First-principles data

compound & space group & system & theory & result \\
\hline
Al$_2$GeO$_5$ & Cmcm & - & r²SCAN & density 4.35 g/cm³; energy above competing phases 58 meV/atom; cohesive energy 5.86 eV/atom \\
ReTi$_2$LaSrKO$_9$ & P3c1 & - & r2SCAN+U & volume 12 Å³ per atom \\
AlFeMnTi & F$\bar{4}$3m & double counting: fixed, bands: r2scan, kelvin: 600 & r2SCAN+DMFT at 600 K with a fixed double counting, paramagnetic & paramagnet's gap by DMFT 0.0 eV; paramagnet's largest lasting local moment along one axis by DMFT 1.74 μB; largest instantaneous local moment along one axis by DMFT 2.44 μB \\
PO$_2$F & P2$_1$ & - & r2SCAN+rVV10 & shear modulus 19 GPa; Young's modulus 45 GPa \\
VSiO$_3$ & R$\bar{3}$ & - & HSE06 & theoretical least direct gap 4.76 eV; density 4.66 g/cm³; energy above competing phases 109 meV/atom \\
BaSe$_3$ & P$\bar{4}$2$_1$m & - & diffusion Monte Carlo on cohesion (with LDA's fixed nodes) & cohesive energy by diffusion Monte Carlo 3.67 eV per atom \\
perovskite CrCaO$_3$ & - & - & r2SCAN+U & shear modulus 109 GPa; Young's modulus 277 GPa \\
OsMo$_6$W$_2$C$_9$ & P$\bar{6}$2m & - & r²SCAN & net moment 0.0 μB per atom \\
trirutile TiLi$_2$F$_6$ & - & - & r²SCAN & bulk modulus 57 GPa \\
Ga3SbTe3 & R3m & - & G0W0 with spin-orbit coupling & theoretical band gap 0.9 eV \\
MgRu2O5 & P21/c & - & r²SCAN & largest atomic moment 0.80 μB; magnetisation 0.00 T; size of the spin polarisation at Fermi level 0.00 %; lead of parallel spins over the best other order -16 meV per magnetic atom \\
AlIn$_5$Nb & Pm & - & r²SCAN & energy of formation -0.1 eV per atom \\